DFT results

With HSE06, we obtain for an O vacancy with added 2 H near the interface of SiO2 on the polar faces of 4H-SiC (3.1 Å inside the amorphous SiO2 layer from interface 1, which it forms with the Si face ((0001)) of 4H-SiC) (remark: one site in one model; one charge is only metastable; the passivant doesn't stay bonded at the defect; this method missed its lab check) a (+4/+2) charge transition level above the VBM of 4H-SiC of -1.22 eV and a (+3/+2) charge transition level above the VBM of 4H-SiC of -2.65 eV.
Calculations on Hf0.5Zr0.5O2 in the monoclinic P21/c phase, Y substituting on 12.5% of cation sites and F on 6.25% of anion sites (zero external stress, random alloy modelled by one Hf14Zr14Y4O60F4 SQS) with r2SCAN+rVV10 yield a mean Bader charge on Y atoms of 2.25 e, a mean Bader charge on Hf atoms of 2.72 e, a mean Bader charge on Zr atoms of 2.68 e, a mean Bader charge on O atoms of -1.36 e and a mean Bader charge on F atoms of -0.81 e.
Calculations on a 5-atom Zn cluster on 4H-SiC(0001), with one H on each top Si atom (unreacted with the surface) with PBEsol (remark: the same calculation in r2SCAN+rVV10 missed its lab check; a larger cell may hold a lower, longer shape) yield a ΔE(upright or heaped − flat-lying) of -0.30 eV.
Calculations on a C atom (bonded to 3 H and C) of intact adsorbed EtSH on surface-hydroxylated m-HfO2(001) (7.6 OH_br/nm²) (coverage 0.95 × 10¹⁴ cm⁻²) with r2SCAN ΔSCF on r2SCAN+rVV10 geometries (remark: not checked against measurements) yield a C 1s core-level shift vs. C bonded to 3 H and C in gaseous EtSH of -0.48 eV, an initial-state part of the C 1s shift (relative to C bonded to 3 H and C in gaseous EtSH) of 0.63 eV and a final-state (screening) part of the C 1s shift (relative to C bonded to 3 H and C in gaseous EtSH) of -1.11 eV.